Simulation summary

Sc4Ir3Pt (space group #166) | r2SCAN | electrons per atom (filled shells, Sc 3d) 1.8 | band centre from the Fermi level (filled shells, Sc 3d) -3.16 eV | electrons per atom (filled shells, Ir 5d) 8.1 | band centre from the Fermi level (filled shells, Ir 5d) -3.13 eV | electrons per atom (filled shells, Pt 5d) 9.0 | band centre from the Fermi level (filled shells, Pt 5d) -4.11 eV
K2Mg2AsP (space group #99) | r2SCAN+rVV10 | mean electron effective mass 0.22 electron masses
Ta2NiS5 (space group Cmcm) | r2SCAN+rVV10 | colour CIELAB (L*) 68 | colour CIELAB (a*) -4 | colour CIELAB (b*) 2 | colour CIELAB (C*) 4
In12Ga3Sn (space group #47) | r2SCAN | mean Bader basin volume (In) 25.1 Å³ | mean Bader basin volume (Ga) 22.7 Å³ | mean Bader basin volume (Sn) 28.7 Å³
olivine FePO4 (space group Pnma) | r2SCAN+U shifted to the HSE06 gap | refractive index at 589 nm (along a) 1.95 | refractive index at 589 nm (along b) 1.88 | refractive index at 589 nm (along c) 1.90 [experiment: refractive index 1.91 (heterosite, at 589 nm, greatest principal value, natural mineral, may contain Mn), refractive index 1.86 (heterosite, at 589 nm, least principal value, natural mineral, may contain Mn)]
α-BiI (space group #12) | r2SCAN+rVV10 | electron density of states mass 0.45 m_e | effective density of conduction states at 300 K 7.5e+18 per cm³ | distance to the next conduction band 0.03 eV | hole mass 0.70 m_e | hole density of states mass 0.93 m_e | effective density of valence states at 300 K 2.2e+19 per cm³
CaPtAg (space group #74) | r2SCAN | reflectance (450 nm) 55 % | reflectance (550 nm) 48 % | reflectance (633 nm) 58 % | reflectance (650 nm) 60 %
Ti3Au2Ga3 (space group #71) | r2SCAN | nearest neighbours (Ga–Ga) 2.67 Å | nearest neighbours (Au–Ga) 2.71 Å | nearest neighbours (Ti–Au) 2.73 Å | nearest neighbours (Ti–Ga) 2.80 Å
MgNi5Zn4 (space group #123) | r2SCAN | interband ε2 (3 eV) 6.2 | interband ε2 (5 eV) 6.2
Ba8Sr2Ag (space group C2/m) | r2SCAN | volume 61.0 Å³ per atom
C9H9BrN2O4 (space group #2) | r2SCAN+rVV10 | nearest neighbours (C–Br) 1.89 Å
Mn2PaSe6 (space group #12) | r2SCAN+rVV10 | electrons per atom (filled shells, Mn 3d) 5.3 | band centre from the Fermi level (filled shells, Mn 3d) -3.73 eV | electrons per atom (filled shells, Pa 6d) 2.8 | electrons per atom (filled shells, Pa 5f) 1.7 | band centre from the Fermi level (filled shells, Pa 5f) -1.89 eV | electrons per atom (filled shells, Se 4p) 4.4